MgSnF6 (R-3)
functional: r²SCAN+rVV10
electron density-of-states effective mass: 0.66 m₀
hole DOS mass: 21.06 m₀
electron effective mass in the lightest direction: 0.64 m₀
m*e along the heaviest axis: 0.69 m₀
splitting between the spin-up and spin-down conduction band minima: 0.00 eV
smallest energy separation to the next band among states near the valence band maximum: 0.00 eV

K2GeSe3 (P21/c)
functional: r²SCAN+rVV10, without spin-orbit coupling, at 300 K
electron density-of-states effective mass: 0.61 m₀
hole DOS mass: 3.23 m₀